Simulation summary

Calculations on C15H15N3O5S in P-1, triclinic with r2SCAN+rVV10 yield a nearest neighbours (H–N) of 1.02 Å, a nearest neighbours (C–H) of 1.08 Å, a nearest neighbours (C–O) of 1.21 Å, a nearest neighbours (C–N) of 1.34 Å, a nearest neighbours (C–C) of 1.38 Å and a nearest neighbours (O–S) of 1.46 Å.
With r2SCAN+U, we obtain for FeNiCuF6 in P4_2nm, tetragonal a nearest neighbours (Cu–F) of 1.95 Å, a nearest neighbours (Ni–F) of 1.96 Å and a nearest neighbours (Fe–F) of 1.98 Å.
Calculations on HgCu2Ba3O6 in P4/mmm, tetragonal with r2SCAN yield a nearest neighbours (Cu–O) of 1.96 Å, a nearest neighbours (Hg–O) of 1.98 Å and a nearest neighbours (Ba–O) of 2.70 Å.
Calculations on KAcTe2O8 in C2/m with r2SCAN yield a nearest neighbours (Te–O) of 1.82 Å, a nearest neighbours (Ac–O) of 2.46 Å and a nearest neighbours (K–O) of 2.77 Å.